LDA (VWN) predicts that orthorhombic Hf₃Fe (No. 62) (remark: doubtful: it includes the strain energy of another functional's geometry) has an energy relative to the Cmcm structure of 15.31 meV/atom. PBEsol+SOC gives rhombohedral LuCo (No. 166) (remark: doubtful: it includes the strain energy of another functional's geometry) an energy relative to the Cmcm structure of 460.6 meV/atom.